Calculated properties

| Formula | Case | Functional | Remark | Result |
|---|---|---|---|---|
| amorphous GaZnO_x (Ga/Zn = 2/1) | Zn atom (bonded to 5 O at 1.95 to 2.45 Å), defect-free, quenched sample 6 | LAK on r2SCAN geometries | such values missed their lab check; a learned potential made the glass | quadrupole coupling C_Q of ⁶⁷Zn 26.0 MHz |
| gas-phase formation of MoClI3 and HI from MoI4 and HCl by protonolysis | - | ωB97X-D3(BJ) | - | Mo-Cl distance (new bond in the first product) 2.22 Å; Mo-Cl Mayer bond order (new bond in the first product) 1.13; Hirshfeld charge on the Mo in the first product 0.41 e; H-I distance (new bond in the second product) 1.61 Å; H-I Mayer bond order (new bond in the second product) 0.99 |
| W on Si's site near the interface of pseudomorphic Si0.75Ge0.25 on Si(001) | 2.0 Å into the Si from interface 1, at a site bonded to 4 Si | HSE06 | one site in one model | transition level above valence band of Si0.75Ge0.25 (0/-1) 0.79 eV; transition level below conduction band of Si0.75Ge0.25 (0/-1) 0.12 eV; transition level above valence band of Si (0/-1) 1.06 eV; transition level below conduction band of Si (0/-1) 0.07 eV |
| Zn2SnO4 (P4122) with Ta on 6.25% of the Sn sites (7.7×10²⁰ cm⁻³) | periodic array of neutral dopants, at the undoped r2SCAN lattice, no spin-orbit coupling | TASK on r2SCAN geometries | not checked against measurements | shift of the valence band edge on doping (aligned at the host's cores) -0.032 eV; spectral weight kept by the valence band edge 96 %; share of the valence band edge on Ta 0.0 %; shift of the conduction band edge on doping (aligned at the host's cores) 0.019 eV; spectral weight kept by the conduction band edge 98 %; share of the conduction band edge on Ta 0.5 % |